DFT results

ordered Mg0.5Zn0.5O in No. 160
functional: GGA-PBEsol
mean atomic volume: 12 Å^3/atom

Mn2Ni3RhSc2 in No. 69
functional: GGA-PBEsol
mean atomic volume: 14 Å^3/atom

OSc6 in No. 162, at a pressure of 1 GPa
functional: SCAN+rVV10
mean atomic volume: 21 Å^3/atom

CuMgZr4 in No. 123
functional: r²SCAN-L
mean atomic volume: 21 Å^3/atom

AlN2Ta4Zn in No. 187
functional: HSEsol
mean atomic volume: 13 Å^3/atom

Au2CaGeSe2Te2 in C2
functional: GGA-PBEsol
remark: doubtful: the cells may differ in a second way, such as a distortion that only some of them made, so their differences needn't come from the stated change
mean atomic volume: 28 Å^3/atom

ordered MgTe0.2Se0.8 in No. 71
functional: MACE-MPA-0 (machine-learned potential)
mean atomic volume: 22 Å^3/atom

PbSnSTe in P21/m
functional: PBE0-1/3+SOC
mean atomic volume: 31 Å^3/atom

SrAl2C2 in P-3m1, +2.4% biaxial strain in the (0001) plane
functional: rSCAN
mean atomic volume: 15 Å^3/atom

Mo6As5P in P-62m
functional: SCAN+rVV10
mean atomic volume: 16 Å^3/atom

Al2C2Ca in No. 164, at a pressure of 2 GPa
functional: optPBE-vdW
mean atomic volume: 13 Å^3/atom

BaBr6LaNa in No. 143
functional: MACE-MPA-0 (machine-learned potential)
mean atomic volume: 31 Å^3/atom